{"compound": "Rb3PaS4", "space_group": "Cmmm", "method": "r2SCAN+rVV10", "valence-band separation E_v1 − E_v2 [eV]": 0.33}
{"compound": "NaLiHgTe2", "space_group": "C2/m", "method": "r2SCAN+rVV10", "valence-band separation E_v1 − E_v2 [eV]": 0.16}
{"compound": "C6H6O4", "space_group": "P21/m", "method": "r2SCAN+rVV10", "valence-band separation E_v1 − E_v2 [eV]": 0.00}
{"compound": "BaSr3Cl8", "space_group": "I4/mmm", "method": "r2SCAN+rVV10", "valence-band separation E_v1 − E_v2 [eV]": 0.00}
{"compound": "AgBi2SbO6", "space_group": "R3", "method": "DFT-r2SCAN", "valence-band separation E_v1 − E_v2 [eV]": 0.13}
{"compound": "AcNbO4", "space_group": "I41/a", "method": "DFT-r2SCAN", "valence-band separation E_v1 − E_v2 [eV]": 0.00}
{"compound": "Cs3TbAc2Se6", "space_group": "C2/m", "method": "r2SCAN+rVV10", "valence-band separation E_v1 − E_v2 [eV]": 0.00}
{"compound": "MgZnGeO4", "space_group": "Imma", "method": "DFT-r2SCAN", "valence-band separation E_v1 − E_v2 [eV]": 0.00}
{"compound": "silver copper sulfide", "space_group": "Pnma", "method": "DFT-r2SCAN", "valence-band separation E_v1 − E_v2 [eV]": 0.05}
{"compound": "CsSrSmBr6", "space_group": "P-31c", "method": "r2SCAN+rVV10", "valence-band separation E_v1 − E_v2 [eV]": 0.00}
{"compound": "K5BaNbP4", "space_group": "Cc", "method": "r2SCAN+rVV10", "valence-band separation E_v1 − E_v2 [eV]": 0.00}
{"compound": "Li2GeSiSe4", "space_group": "Pmn21", "method": "DFT-r2SCAN", "valence-band separation E_v1 − E_v2 [eV]": 0.00}
{"compound": "La3WO6Cl3", "space_group": "P63/m", "method": "DFT-r2SCAN", "valence-band separation E_v1 − E_v2 [eV]": 0.01}
{"compound": "C2H8Br3CdN", "space_group": "P21/c", "method": "r2SCAN+rVV10", "valence-band separation E_v1 − E_v2 [eV]": 0.00}
{"compound": "CH14CoN11O7", "space_group": "I41md", "method": "r2SCAN+rVV10", "valence-band separation E_v1 − E_v2 [eV]": 0.00}
{"compound": "Ba2LaInSe5", "space_group": "Cmc21", "method": "r2SCAN+rVV10", "valence-band separation E_v1 − E_v2 [eV]": 0.00}
{"compound": "SrZnO2", "space_group": "R-3m", "method": "DFT-r2SCAN", "valence-band separation E_v1 − E_v2 [eV]": 0.00}
{"compound": "Ba2MgTe3O12", "space_group": "R-3m", "method": "DFT-r2SCAN", "valence-band separation E_v1 − E_v2 [eV]": 0.00}
{"compound": "cesium hexafluoroantimonate", "space_group": "R-3m", "method": "DFT-r2SCAN", "valence-band separation E_v1 − E_v2 [eV]": 0.10}
{"compound": "Rb2SmTmO4", "space_group": "P2/m", "method": "DFT-r2SCAN", "valence-band separation E_v1 − E_v2 [eV]": 0.00}
{"compound": "Na2LiVO4", "space_group": "Pmn21", "method": "DFT-r2SCAN", "valence-band separation E_v1 − E_v2 [eV]": 0.00}
{"compound": "Ag3GeF7", "space_group": "Cm", "method": "DFT-r2SCAN", "valence-band separation E_v1 − E_v2 [eV]": 0.21}
{"compound": "sulfur dioxide", "space_group": "Aea2", "method": "r2SCAN+rVV10", "valence-band separation E_v1 − E_v2 [eV]": 0.12}
{"compound": "Mg2TeSe", "space_group": "R3m", "method": "r2SCAN+rVV10", "valence-band separation E_v1 − E_v2 [eV]": 0.00}
{"compound": "Rb3AuH4", "space_group": "Pmmn", "method": "DFT-r2SCAN", "valence-band separation E_v1 − E_v2 [eV]": 0.08}
{"compound": "LiTl2AgTe2", "space_group": "Ibam", "method": "r2SCAN+rVV10", "valence-band separation E_v1 − E_v2 [eV]": 0.04}
{"compound": "La2AgP2O", "space_group": "C2/m", "method": "DFT-r2SCAN", "valence-band separation E_v1 − E_v2 [eV]": 0.30}
{"compound": "KNaTl2Cl8", "space_group": "I-4", "method": "r2SCAN+rVV10", "valence-band separation E_v1 − E_v2 [eV]": 0.00}
{"compound": "SrSnB12", "space_group": "Fm-3m", "method": "DFT-r2SCAN", "valence-band separation E_v1 − E_v2 [eV]": 1.16}
{"compound": "C18H14ClNO2", "space_group": "P21", "method": "r2SCAN+rVV10", "valence-band separation E_v1 − E_v2 [eV]": 0.00}
{"compound": "Rb3AsSe4", "space_group": "Pnma", "method": "r2SCAN+rVV10", "valence-band separation E_v1 − E_v2 [eV]": 0.00}
{"compound": "Bi2GaAlO6", "space_group": "P21/c", "method": "DFT-r2SCAN", "valence-band separation E_v1 − E_v2 [eV]": 0.00}